First-principles data

Compound, Space group, Functional, Result
Sn2VF6, "P-3m1, no. 164", r2SCAN+U, mean local plus induced spin moment per V atom 3 μ_B
ZrMnGe, P-62m, r2SCAN, mean local plus induced spin moment per Mn atom 2.87 μ_B